Computed values

| Compound | Symmetry | Method | Remark | net magnetization [μ_B/atom] |
|---|---|---|---|---|
| cubic Mg13Al16 | I-43m, No. 217 | DFT-r2SCAN | - | 0.00 |
| monoclinic Rb2PbS3 | C2/m, No. 12 | DFT-r2SCAN | - | 0.00 |
| trigonal MnInReO7 | P-3, No. 147 | r²SCAN+U+rVV10 | the magnetic order is undecided | 0.30 |
| CsNb3O8 | P21/m | DFT-HSE06 | - | 0.00 |
| orthorhombic Ra2InSb2F | P212121, No. 19 | r²SCAN+rVV10 | - | 0.00 |
| orthorhombic HgCd2Te3 | Cmc21, No. 36 | r²SCAN+rVV10 | - | 0.00 |
| tetragonal Mg4CuZn4AlSi10P20 | I-4, No. 82 | DFT-r2SCAN | - | 0.00 |
| Ti33N40 | P-1 | DFT-r2SCAN | - | 0.00 |